Calculated properties

UTaN2 (uranium tantalum nitride) [Pnma, #62]; r2SCAN meta-GGA; mean Bader atomic volume of uranium: 16.3 Å^3; mean Bader atomic volume of tantalum: 13.0 Å^3; mean Bader atomic volume of nitrogen: 10.7 Å^3
SrTiIrO6 [P312]; r2SCAN meta-GGA; me* (DOS): 7.2 mₑ; effective density of states in the conduction band at 300 K: 4.9e+20 cm⁻³; energy separation to the next conduction band of the same spin: 0.07 eV; hole effective mass: 12 mₑ; m*_DOS,h: 12 mₑ; NV (300 K): 1.1e+21 cm⁻³
Cu2MnInSe4 [I-42m]; r2SCAN meta-GGA; elastic stiffness C11: 74.0 GPa; elastic stiffness C12: 55.7 GPa; elastic stiffness C13: 54.1 GPa; elastic stiffness C33: 72.0 GPa; elastic stiffness C44: 22.7 GPa; elastic stiffness C66: 26.2 GPa
RbK2CmV2O8 [P-3m1, #164]; r2SCAN meta-GGA; M_tot: 0.00 μB per formula unit
V14Al [P42/mnm]; r2SCAN meta-GGA; orbital-resolved DOS at EF for V 3d (eV⁻¹ per V atom): 0.94; orbital-resolved DOS at EF for Al 3p (eV⁻¹ per Al atom): 0.21
TiV2 intermetallic [P63/mmc, #194]; r2SCAN meta-GGA; bulk resistivity times mean free path along the axis where the product is largest: 20.3 ×10⁻¹⁶ Ω m²; spin polarization of the current: -39 %
MgRhSn2 intermetallic [Cmcm, #63]; r2SCAN meta-GGA; CIELAB lightness L*: 78; redness (a*): 0.00; b*: 3; C* value in CIELAB color space: 3
Ce2N2Se [P-3m1, #164]; HSE06 hybrid DFT; calculated band gap: 1.90 eV
Mn3SnN antiperovskite; r2SCAN meta-GGA; logarithmic volume derivative of the magnetic moment: 0.96; bulk modulus B: 89.0 GPa
FeNi4 [I4/m]; r2SCAN meta-GGA; net magnetization: 1.16 μB per atom; vs experiment: Ni0.8Fe0.2 (alloy, Fm-3m): saturation moment per atom 1 μB
Sr2SnSbAs [P21/m, #11]; r2SCAN+rVV10; elastic stiffness C46: -4.5 GPa
Zr5SiSb2 [I4/mcm]; r2SCAN meta-GGA; shortest Si–Si distance: 2.74 Å; shortest Zr–Zr distance: 2.74 Å; shortest Zr–Si bond length: 2.80 Å; shortest Zr–Sb bond length: 2.91 Å
CaAg2ZrF8 (calcium silver zirconium fluoride) [Pmmm, #47]; r2SCAN meta-GGA; shortest Zr–F bond length: 2.07 Å; shortest Ca–F bond length: 2.29 Å; shortest Ag–F bond length: 2.40 Å
SrNiSi3 (strontium nickel silicide) [I4mm, #107]; r2SCAN meta-GGA; calculated band gap: 0.00 eV
Fe10OF19 [Amm2, #38]; HSE06 hybrid DFT; calculated band gap: 1.80 eV
Co2RhGa3 intermetallic [P4/mmm, #123]; r2SCAN meta-GGA; σ_abs/V for a small spherical nanoparticle in water at λ = 400–700 nm: 17 μm²/μm³; σ_abs/V for a small spherical nanoparticle in water at λ = 700–1350 nm: 6.5 μm²/μm³